Calculated properties

ScCr2As2 in I4/mmm by r²SCAN+rVV10 -> mean atomic volume 17 Å³/atom